Calculated properties

Calculations on a Zn atom (bonded to 4 O; to 5 O without the defect; 2.92 Å from the defect) at interstitial H (charge -1; as H on metal; nearest metals Zn at 1.6 Å, Zn at 1.7 Å, Zn at 2.6 Å, Zn at 2.6 Å and Zn at 2.8 Å) in amorphous In-Zn-O with In:Zn = 1:3 with r²SCAN (remark: not checked against measurements; a learned potential made the glass; usually not the lowest form at this charge; includes a lasting rearrangement of the glass; without the cell's charged background, about 0.2 eV higher per unit of positive charge; with the core hole its sign may differ) yield an initial-state zinc 1s core-electron binding energy minus its mean value in the film without defects of -0.07 eV and a ΔE_B(Zn 1s, initial state) with respect to the same site in the defect-free cell of 0.14 eV.
Calculations on a Zn atom (bonded to 5 O; 2.79 Å from the defect) at an O vacancy holding one H (charge -1; as H on metal; the missing O was bonded to 2 Ga and 1 Zn; nearest metals Zn at 1.7 Å, Ga at 1.8 Å, Ga at 2.6 Å, Zn at 2.9 Å and In at 3.2 Å) in amorphous In-Ga-Zn oxide (In:Ga:Zn = 2:1:2) with r²SCAN (remark: not checked against measurements; a learned potential made the glass; it may ionize in a larger cell; metals trap two of the electrons, and in HSE06 such forms are almost never as stable as charge +1; includes a lasting rearrangement of the glass; without the cell's charged background, about 0.2 eV higher per unit of positive charge; with the core hole its sign may differ) yield an initial-state zinc 1s core-electron binding energy minus its mean value in the film without defects of 0.04 eV and a ΔE_B(Zn 1s, initial state) with respect to the same site in the defect-free cell of -0.27 eV.
With r²SCAN, we obtain for a Zn atom (bonded to 4 O; 3.40 Å from the defect) at interstitial H (charge -1; as a hydroxyl; nearest metals Ga at 2.4 Å, Zn at 2.4 Å, Ga at 2.7 Å, Ga at 2.8 Å and Ga at 2.8 Å) in amorphous Ga-Zn-O with Ga:Zn = 1:1 (remark: not checked against measurements; a learned potential made the glass; metals trap two of the electrons, and in HSE06 such forms are almost never as stable as charge +1; includes a lasting rearrangement of the glass; without the cell's charged background, about 0.2 eV higher per unit of positive charge; with the core hole its sign may differ) an initial-state zinc 1s core-electron binding energy minus its mean value in the film without defects of 0.28 eV and a ΔE_B(Zn 1s, initial state) with respect to the same site in the defect-free cell of 0.19 eV.
With r²SCAN, we obtain for a Zn atom (bonded to 4 O and 1 H; to 5 O without the defect; 1.75 Å from the defect) at interstitial H (charge -1; as H on metal; nearest metals Zn at 1.6 Å, Zn at 1.8 Å, Ga at 2.6 Å, Zn at 2.7 Å and In at 3.2 Å) in InGaZnO4 in the amorphous phase (remark: not checked against measurements; a learned potential made the glass; usually not the lowest form at this charge; without the cell's charged background, about 0.2 eV higher per unit of positive charge; with the core hole its sign may differ) an initial-state zinc 1s core-electron binding energy minus its mean value in the film without defects of 0.04 eV and a ΔE_B(Zn 1s, initial state) with respect to the same site in the defect-free cell of -0.05 eV.
Calculations on a Zn atom (bonded to 4 O; 3.00 Å from the defect) at an O vacancy holding one H (charge +1; as H on metal; the missing O was bonded to 3 In and 1 Ga; nearest metals In at 2.1 Å, Ga at 2.2 Å, In at 2.3 Å, In at 2.7 Å and Zn at 3.0 Å) in a-In–Ga–Zn–O with cation ratio In:Ga:Zn = 4:1:1 with r²SCAN (remark: not checked against measurements; a learned potential made the glass; without the cell's charged background, about 0.2 eV higher per unit of positive charge; with the core hole its sign may differ) yield an initial-state zinc 1s core-electron binding energy minus its mean value in the film without defects of 0.29 eV and a ΔE_B(Zn 1s, initial state) with respect to the same site in the defect-free cell of 0.12 eV.
With r²SCAN, we obtain for a Zn atom (bonded to 4 O; 2.33 Å from the defect) at interstitial H (charge -1; as a hydroxyl; nearest metals Zn at 2.3 Å, In at 2.6 Å, In at 2.7 Å, In at 3.0 Å and In at 3.0 Å) in a-In–Ga–Zn–O with cation ratio In:Ga:Zn = 2:1:1 (remark: not checked against measurements; a learned potential made the glass; it may ionize in a larger cell; metals trap two of the electrons, and in HSE06 such forms are almost never as stable as charge +1; without the cell's charged background, about 0.2 eV higher per unit of positive charge; with the core hole its sign may differ) an initial-state zinc 1s core-electron binding energy minus its mean value in the film without defects of 0.08 eV and a ΔE_B(Zn 1s, initial state) with respect to the same site in the defect-free cell of 0.32 eV.
Calculations on a Zn atom (bonded to 4 O; to 5 O without the defect; 2.22 Å from the defect) at an O vacancy (charge 0; the missing O was bonded to 2 In and 2 Zn; nearest metals In at 1.7 Å, In at 2.2 Å, Zn at 2.2 Å, Zn at 2.6 Å and In at 3.4 Å) in a-In–Ga–Zn–O with cation ratio In:Ga:Zn = 4:2:3 with r²SCAN (remark: not checked against measurements; a learned potential made the glass; with the core hole its sign may differ) yield an initial-state zinc 1s core-electron binding energy minus its mean value in the film without defects of 0.28 eV and a ΔE_B(Zn 1s, initial state) with respect to the same site in the defect-free cell of 0.49 eV.
Calculations on a Zn atom (with a share of the trapped electrons; neighbours O at 1.98, 2.04 and 2.04 Å; nearest metal Zn at 2.49 Å; 1.51 Å from the defect) at an O vacancy (charge 0; the missing O was bonded to 4 Zn; nearest metals Zn at 1.5 Å, Zn at 1.5 Å, Zn at 1.8 Å, Ga at 2.9 Å and Zn at 3.0 Å) in amorphous Ga-Zn-O with Ga:Zn = 1:2 with r²SCAN (remark: not checked against measurements; a learned potential made the glass; with the core hole its sign may differ) yield an initial-state zinc 1s core-electron binding energy minus its mean value in the film without defects of 0.55 eV and a ΔE_B(Zn 1s, initial state) with respect to the same site in the defect-free cell of 0.82 eV.
Calculations on a Zn atom (bonded to 5 O; to 4 O without the defect; 3.85 Å from the defect) at an O vacancy holding two H (charge +2; as one H on metal and a hydroxyl; the missing O was bonded to 2 Ga and 1 Zn; nearest metals Ga at 1.8 Å, Zn at 1.9 Å, Ga at 2.0 Å, Ga at 3.2 Å and Ga at 3.4 Å) in a-In–Ga–Zn–O with cation ratio In:Ga:Zn = 1:1:4 with r²SCAN (remark: not checked against measurements; a learned potential made the glass; without the cell's charged background, about 0.2 eV higher per unit of positive charge; with the core hole its sign may differ) yield an initial-state zinc 1s core-electron binding energy minus its mean value in the film without defects of -0.10 eV and a ΔE_B(Zn 1s, initial state) with respect to the same site in the defect-free cell of -0.19 eV.
Calculations on a Zn atom (neighbours O at 1.92, 1.97 and 1.99 Å; H at 1.79 Å; nearest metal Zn at 2.88 Å; 1.79 Å from the defect) at an O vacancy holding one H (charge +1; as H on metal; the missing O was bonded to 1 In and 2 Zn; nearest metals Zn at 1.9 Å, In at 2.1 Å, Zn at 2.4 Å, Zn at 3.0 Å and Zn at 3.0 Å) in a-In–Ga–Zn–O with cation ratio In:Ga:Zn = 1:3:6 with r²SCAN (remark: not checked against measurements; a learned potential made the glass; without the cell's charged background, about 0.2 eV higher per unit of positive charge; with the core hole its sign may differ) yield an initial-state zinc 1s core-electron binding energy minus its mean value in the film without defects of 0.84 eV and a ΔE_B(Zn 1s, initial state) with respect to the same site in the defect-free cell of 0.98 eV.
With r²SCAN, we obtain for a Zn atom (bonded to 4 O; 3.95 Å from the defect) at an O vacancy (charge +2; the missing O was bonded to 3 In and 1 Zn; nearest metals In at 2.1 Å, In at 2.2 Å, Zn at 2.4 Å, In at 2.8 Å and Zn at 3.5 Å) in a-In–Ga–Zn–O with cation ratio In:Ga:Zn = 1:1:2 (remark: not checked against measurements; a learned potential made the glass; includes a lasting rearrangement of the glass; without the cell's charged background, about 0.2 eV higher per unit of positive charge; with the core hole its sign may differ) an initial-state zinc 1s core-electron binding energy minus its mean value in the film without defects of -0.07 eV and a ΔE_B(Zn 1s, initial state) with respect to the same site in the defect-free cell of -0.12 eV.
With r²SCAN, we obtain for a Zn atom (bonded to 5 O; to 4 O without the defect; 2.61 Å from the defect) at interstitial H (charge -1; as a hydroxyl; nearest metals Ga at 2.4 Å, Zn at 2.6 Å, In at 2.9 Å, Zn at 3.0 Å and Zn at 3.0 Å) in a-In–Ga–Zn–O with cation ratio In:Ga:Zn = 1:3:2 (remark: not checked against measurements; a learned potential made the glass; metals trap two of the electrons, and in HSE06 such forms are almost never as stable as charge +1; includes a lasting rearrangement of the glass; without the cell's charged background, about 0.2 eV higher per unit of positive charge; with the core hole its sign may differ) an initial-state zinc 1s core-electron binding energy minus its mean value in the film without defects of -0.11 eV and a ΔE_B(Zn 1s, initial state) with respect to the same site in the defect-free cell of -0.46 eV.
Calculations on a Zn atom (bonded to 4 O; to 5 O without the defect; 3.92 Å from the defect) at an O vacancy (charge +2; the missing O was bonded to 3 In; nearest metals In at 2.1 Å, In at 2.6 Å, In at 3.4 Å, In at 3.5 Å and In at 3.5 Å) in amorphous In-Zn-O with In:Zn = 2:1 with r²SCAN (remark: not checked against measurements; a learned potential made the glass; without the cell's charged background, about 0.2 eV higher per unit of positive charge; with the core hole its sign may differ) yield an initial-state zinc 1s core-electron binding energy minus its mean value in the film without defects of -0.32 eV and a ΔE_B(Zn 1s, initial state) with respect to the same site in the defect-free cell of 0.17 eV.
With r²SCAN, we obtain for a Zn atom (bonded to 4 O; 3.21 Å from the defect) at an O vacancy (charge +2; the missing O was bonded to 3 In and 1 Ga; nearest metals Ga at 2.2 Å, In at 2.3 Å, In at 2.4 Å, In at 2.5 Å and Zn at 3.2 Å) in a-In–Ga–Zn–O with cation ratio In:Ga:Zn = 3:1:2 (remark: not checked against measurements; a learned potential made the glass; without the cell's charged background, about 0.2 eV higher per unit of positive charge; with the core hole its sign may differ) an initial-state zinc 1s core-electron binding energy minus its mean value in the film without defects of 0.14 eV and a ΔE_B(Zn 1s, initial state) with respect to the same site in the defect-free cell of 0.12 eV.
Calculations on a Zn atom (bonded to 5 O; 3.96 Å from the defect) at an O vacancy (charge +2; the missing O was bonded to 2 In and 2 Zn; nearest metals Zn at 2.3 Å, In at 2.6 Å, Zn at 2.8 Å, In at 2.8 Å and Ga at 3.1 Å) in a-In–Ga–Zn–O with cation ratio In:Ga:Zn = 5:1:3 with r²SCAN (remark: not checked against measurements; a learned potential made the glass; includes a lasting rearrangement of the glass; without the cell's charged background, about 0.2 eV higher per unit of positive charge; with the core hole its sign may differ) yield an initial-state zinc 1s core-electron binding energy minus its mean value in the film without defects of 0.03 eV and a ΔE_B(Zn 1s, initial state) with respect to the same site in the defect-free cell of 0.34 eV.
With r²SCAN, we obtain for a Zn atom (bonded to 3 O; to 4 O without the defect; 2.38 Å from the defect) at an O vacancy (charge 0; the missing O was bonded to 1 In and 4 Zn; nearest metals Zn at 1.7 Å, Zn at 1.7 Å, In at 2.3 Å, Zn at 2.3 Å and Zn at 2.4 Å) in amorphous In-Zn-O with In:Zn = 1:5 (remark: not checked against measurements; a learned potential made the glass; it may ionize in a larger cell; with the core hole its sign may differ) an initial-state zinc 1s core-electron binding energy minus its mean value in the film without defects of 0.74 eV and a ΔE_B(Zn 1s, initial state) with respect to the same site in the defect-free cell of 0.50 eV.